{"compound": "wurtzite AlN", "space_group": "P63mc", "system": "S on N's site next to a vacancy of N, charge -1, spin 1/2, about C1 symmetry, nucleus: Al with 2 N at 1.97 to 2.00 Å, 1 S at 2.33 Å and 1 Al at 2.45 Å, 2.81 Å from the atom with the most spin", "method": "r2SCAN on HSE06 geometries", "remark": "the isotropic part lacks core polarization", "isotropic component of the aluminum-27 hyperfine interaction [MHz]": -40.4, "b(²⁷Al) = (A_∥ − A_iso)/2 [MHz]": 12.4}